DFT results

HSE06 run on ScGaSi₂O₇ (C2) (remark: doubtful: the cell and its end members may not have kept one structure) finished: Sc₂Si₂O₇–Ga₂Si₂O₇ mixing energy (C2/m endmembers as reference) = 7.268 meV per atom